When SiCl2 adsorbed on Si-terminated Mo3Si(110) with 14.8 × 10¹⁴ atoms/cm² of predeposited Si (slab cell with a surface area of 1.35 nm²) is calculated with rev-vdW-DF2 (remark: an adsorbed state may be short-lived; the layer has a lower arrangement that the search missed), the shortest Si(adsorbate)–Si(surface) bond length is 2.38 Å and the max. Cl-Si bond length (adsorbate) is 2.12 Å.
When SiBrI3(ads) on the mixed Mo–Si termination of tetragonal MoSi2(110) is calculated with rev-vdW-DF2, the shortest Si(adsorbate)–Si(surface) bond length is 2.61 Å, the smallest bond length between I of the adsorbate and Mo of the surface is 2.82 Å, the Br–Si bond length in the adsorbate is 2.32 Å and the max. Si-I bond length (adsorbate) is 2.74 Å.
When SiH3SiHSiH3 adsorbed on a MnP-type RhSi(011) slab (axes b < a < c), Si-terminated and precovered with 12.6 Si per nm² (slab cell with a surface area of 1.58 nm²) is calculated with rev-vdW-DF2 (remark: the search may have missed a lower arrangement of the layer), the shortest Si(adsorbate)–Si(surface) bond length is 2.36 Å, the max. Si-H bond length (adsorbate) is 1.51 Å and the length of the Si–Si bond in the adsorbed state is 2.35 Å.
We ran rev-vdW-DF2 on SiH3SiH2SiH2 adsorbed on Ni/Si-terminated NiSi(111) precovered with 1.9 dmap per nm² (1.54 nm² cell, dmap: 1-dimethylamino-2-propoxide) (remark: the layer has a lower arrangement that the search missed) and found that its shortest Si(adsorbate)–Si(surface) bond length is 2.37 Å, its max. Si-H bond length (adsorbate) is 1.51 Å and its length of the Si–Si bond in the adsorbed state is 2.35 Å.